Computed values

With DD-r2SCAN, we obtain for vanadium (V, which isn't a vacancy) on Hf's site in monoclinic HfO2 (P21/c) (in its lowest form at each charge) (remark: not checked against measurements) an acceptor ionization energy (-/0) of 2.68 eV, a ∂(ε(0/-1) − E_VBM)/∂P of 24 meV/GPa and a pressure coefficient of the depth of the (0/-1) charge transition level below the conduction band edge of -16 meV/GPa.